First-principles data

compound	space group	case	functional	remark	result
AlCu	C2/m	vacant Cu site, site of multiplicity 2 and symmetry 2/m, cell with β = 125°	PBEsol + dilute-defect thermodynamics with r²SCAN vibrations	the same calculation in r2SCAN missed its lab check on diffusion in compounds	log10 of the equilibrium concentration per lattice site at 400 °C (stoichiometric crystal) -5.7; log10 of the equilibrium concentration per lattice site at 400 °C (0.2 at.% excess Al) -5.1; log10 of the equilibrium concentration per lattice site at 400 °C (0.2 at.% excess Cu) -6.2
AlZr	Cmcm	vacant Zr site	RPBE + dilute-defect thermodynamics with r²SCAN vibrations	the same calculation in r2SCAN missed its lab check on diffusion in compounds	log10 of the equilibrium concentration per lattice site at 400 °C (stoichiometric crystal) -19.7; log10 of the equilibrium concentration per lattice site at 400 °C (0.2 at.% excess Al) -16.6; log10 of the equilibrium concentration per lattice site at 400 °C (0.2 at.% excess Zr) -22.7
Al₃Ru₂	I4/mmm	antisite Ru on the Al sublattice, site of multiplicity 2 and symmetry 4/mmm	RPBE + dilute-defect thermodynamics with r²SCAN vibrations	not checked against measurements; uses lower magnetic states in which it wasn't relaxed	log10 of the equilibrium concentration per lattice site at 400 °C (stoichiometric crystal) -13.9; log10 of the equilibrium concentration per lattice site at 400 °C (0.2 at.% excess Al) -24.8; log10 of the equilibrium concentration per lattice site at 400 °C (0.2 at.% excess Ru) -3.1
Ni2Si	Pnma	interstitial Si, Si-Si dumbbell on Si's site, oriented about ⟨201⟩	RPBE + dilute-defect thermodynamics with r²SCAN vibrations	not checked against measurements	log10 of the equilibrium concentration per lattice site at 400 °C (stoichiometric crystal) -28.8; log10 of the equilibrium concentration per lattice site at 400 °C (0.2 at.% excess Ni) -31.4; log10 of the equilibrium concentration per lattice site at 400 °C (0.2 at.% excess Si) -21.1
AlHf	Cmcm	interstitial Al, in an open site, not as a dumbbell, lowest such form found	PBEsol + dilute-defect thermodynamics with r²SCAN vibrations	not checked against measurements	log10 of the equilibrium concentration per lattice site at 400 °C (stoichiometric crystal) -21.9; log10 of the equilibrium concentration per lattice site at 400 °C (0.2 at.% excess Al) -19.1; log10 of the equilibrium concentration per lattice site at 400 °C (0.2 at.% excess Hf) -24.8
OsAl	Pm-3m	Al vacancy	PBEsol + dilute-defect thermodynamics with r²SCAN vibrations	the same calculation in r2SCAN missed its lab check on diffusion in compounds; uses lower magnetic states in which it wasn't relaxed	log10 of the equilibrium concentration per lattice site at 400 °C (stoichiometric crystal) -25.3; log10 of the equilibrium concentration per lattice site at 400 °C (0.2 at.% excess Al) -27.6; log10 of the equilibrium concentration per lattice site at 400 °C (0.2 at.% excess Os) -23.0
nickel monosilicide (NiSi)	Pnma	interstitial Ni, in an open site, not as a dumbbell, lowest such form found	r²SCAN + dilute-defect thermodynamics with r²SCAN vibrations	not checked against measurements	log10 of the equilibrium concentration per lattice site at 400 °C (stoichiometric crystal) -9.1; log10 of the equilibrium concentration per lattice site at 400 °C (0.2 at.% excess Ni) -3.8; log10 of the equilibrium concentration per lattice site at 400 °C (0.2 at.% excess Si) -15.4
rhodium silicide (RhSi)	Pnma	antisite Rh on the Si sublattice	r²SCAN + dilute-defect thermodynamics with r²SCAN vibrations	not checked against measurements	log10 of the equilibrium concentration per lattice site at 400 °C (stoichiometric crystal) -22.3; log10 of the equilibrium concentration per lattice site at 400 °C (0.2 at.% excess Rh) -2.7; log10 of the equilibrium concentration per lattice site at 400 °C (0.2 at.% excess Si) -40.0
Pd2Si	P-62m	Si on Pd's site, site of multiplicity 3 and symmetry m2m, lowest such form found	r²SCAN + dilute-defect thermodynamics with r²SCAN vibrations	not checked against measurements; the vibrations may not be converged with the k-points; the crystal distorts easily, so it may depend on the cell; may be far off, as the crystal is nearly unstable	log10 of the equilibrium concentration per lattice site at 400 °C (stoichiometric crystal) -17.6; log10 of the equilibrium concentration per lattice site at 400 °C (0.2 at.% excess Pd) -26.3; log10 of the equilibrium concentration per lattice site at 400 °C (0.2 at.% excess Si) -7.6
LiAl₃	Pm3̄m	antisite Li on the Al sublattice	r²SCAN + dilute-defect thermodynamics with r²SCAN vibrations	not checked against measurements	log10 of the equilibrium concentration per lattice site at 400 °C (stoichiometric crystal) -2.3; log10 of the equilibrium concentration per lattice site at 400 °C (0.2 at.% excess Al) -2.4; log10 of the equilibrium concentration per lattice site at 400 °C (0.2 at.% excess Li) -2.2
Ni5Al3	Cmmm	interstitial Ni, Ni-Ni dumbbell on Ni's site, oriented about ⟨001⟩, with the a axis shorter than b	r²SCAN + dilute-defect thermodynamics with r²SCAN vibrations	not checked against measurements	log10 of the equilibrium concentration per lattice site at 400 °C (stoichiometric crystal) -26.9; log10 of the equilibrium concentration per lattice site at 400 °C (0.2 at.% excess Al) -27.4; log10 of the equilibrium concentration per lattice site at 400 °C (0.2 at.% excess Ni) -26.4
ruthenium aluminide (RuAl)	Pm3̄m	Al_Ru antisite paired with an Ru interstitial, lowest such form found	PBEsol + dilute-defect thermodynamics with r²SCAN vibrations	not checked against measurements; uses lower magnetic states in which it wasn't relaxed	log10 of the equilibrium concentration per lattice site at 400 °C (stoichiometric crystal) -38.7; log10 of the equilibrium concentration per lattice site at 400 °C (0.2 at.% excess Al) -36.0; log10 of the equilibrium concentration per lattice site at 400 °C (0.2 at.% excess Ru) -41.4